Simulation summary

compound & space group & case & theory & remark & result \\
\hline
InAgAu$_3$ & No. 156 & (0001) biaxial strain, ε = +2% & LDA & - & density of states within about 0.2 eV of the Fermi level 0.312 states/eV per atom; energy relative to the unstrained cell 8.781 meV/atom; mean in-plane stress, positive in tension 3.736 GPa \\
RhCuAl2 & C2/m & - & PBE & - & density of states within about 0.2 eV of the Fermi level 0.346 states/eV per atom; mean Fermi velocity 7.027 10⁵ m/s \\
Al$_2$RhRu$_3$Ti$_2$ & No. 123 & (001) biaxial strain, ε = -2% & PBEsol & doubtful & energy relative to the unstrained cell 16.62 meV/atom \\
YBe$_2$N$_2$Cl & No. 187 & (0001) biaxial strain, ε = -0.8% & GLLB-SC & doubtful & hole mass (harmonic mean over directions) 1.166 m_e \\